Calculated properties

Ac1 Ga1 O3 (Pm-3m, cubic) by DFT-r2SCAN → first-neighbor distance r(Ga–O) 1.97 Å, first-neighbor distance r(Ac–O) 2.79 Å
Fe1 Mn1 Zr2 (P4/mmm, tetragonal) by DFT-r2SCAN → first-neighbor distance r(Zr–Fe) 2.85 Å, first-neighbor distance r(Zr–Mn) 2.85 Å
At3 Fr2 K1 (P-3m1, trigonal) by r2SCAN+rVV10 → first-neighbor distance r(K–At) 3.65 Å, first-neighbor distance r(Fr–At) 3.96 Å
Ga2 Nb3 Ta1 (Cmmm, orthorhombic) by DFT-r2SCAN → first-neighbor distance r(Nb–Ga) 2.75 Å, first-neighbor distance r(Ta–Nb) 2.80 Å
LaUCl6 (P-6) by r2SCAN+U → first-neighbor distance r(U–Cl) 2.94 Å, first-neighbor distance r(La–Cl) 2.95 Å
H2 Se2 Te1 Th2 (R-3m, rhombohedral) by r2SCAN+rVV10 → first-neighbor distance r(Th–H) 2.38 Å, first-neighbor distance r(Th–Se) 2.90 Å, first-neighbor distance r(H–Te) 3.16 Å
Ba1 Br1 Mn1 O2 (Cmcm, orthorhombic) by r2SCAN+U → first-neighbor distance r(Mn–O) 1.89 Å, first-neighbor distance r(Ba–O) 2.70 Å, first-neighbor distance r(Mn–Br) 3.20 Å
Sc3Hf4ZrN8 (R-3m) by DFT-r2SCAN → first-neighbor distance r(Hf–N) 2.24 Å, first-neighbor distance r(Sc–N) 2.27 Å, first-neighbor distance r(Zr–N) 2.28 Å
YAgSe2 (Cm) by DFT-r2SCAN → first-neighbor distance r(Ag–Se) 2.68 Å, first-neighbor distance r(Y–Se) 2.82 Å
Au2 La2 Si1 Sn1 (P3m1, trigonal) by DFT-r2SCAN → first-neighbor distance r(Au–Si) 2.64 Å, first-neighbor distance r(Au–Sn) 2.66 Å, first-neighbor distance r(La–Au) 3.26 Å, first-neighbor distance r(La–Si) 3.26 Å
F1 Ho1 S1 (P4/nmm, tetragonal) by DFT-r2SCAN → first-neighbor distance r(Ho–F) 2.42 Å, first-neighbor distance r(Ho–S) 2.79 Å
Mg1 Ni4 Sc1 (F-43m, cubic) by DFT-r2SCAN → Ni–Ni nearest-neighbor distance 2.39 Å, first-neighbor distance r(Mg–Ni) 2.81 Å, first-neighbor distance r(Sc–Ni) 2.82 Å
Al1 Li1 Rb2 Sb2 (Ibam, orthorhombic) by r2SCAN+rVV10 → first-neighbor distance r(Al–Sb) 2.74 Å, first-neighbor distance r(Li–Sb) 2.94 Å, first-neighbor distance r(Rb–Sb) 3.63 Å
Co3Ni5 (Cmmm) by DFT-r2SCAN → Co–Co nearest-neighbor distance 2.42 Å, Ni–Ni nearest-neighbor distance 2.44 Å, first-neighbor distance r(Co–Ni) 2.46 Å
C18 Mn13 Tm10 (I-43m, cubic) by DFT-r2SCAN → C–C nearest-neighbor distance 1.38 Å, first-neighbor distance r(Mn–C) 1.87 Å, Mn–Mn nearest-neighbor distance 2.23 Å, first-neighbor distance r(Tm–C) 2.44 Å
Li4IrO5 (I4/m) by DFT-r2SCAN → first-neighbor distance r(Ir–O) 1.92 Å, first-neighbor distance r(Li–O) 1.99 Å